Simulation summary

## TaNbCo₃Ag intermetallic (space group R3m, #160)
HSE06 results
formation energy per atom: 0.62 eV per atom

## Al₂Te₃Se₂ (space group Cm, #8)
r2SCAN results
εs: 21.5